Compound; System; Functional; Remark; Quadrupole coupling C_Q of ¹¹⁵In [MHz]
amorphous-phase InGaZnO4; "In atom (bonded to 6 O; to 5 O without the defect; 3.70 Å from the defect) at an O vacancy holding one H (charge -1; as H on metal; the missing O was bonded to 1 In, 2 Ga and 1 Zn; nearest metals Ga at 1.8 Å, Ga at 2.1 Å, In at 2.3 Å, Zn at 2.4 Å and In at 3.7 Å)"; LAK on r2SCAN geometries; "such values missed their lab check, which had only other elements; a learned potential made the glass; metals trap two of the electrons, and in HSE06 such forms are almost never as stable as charge +1"; -267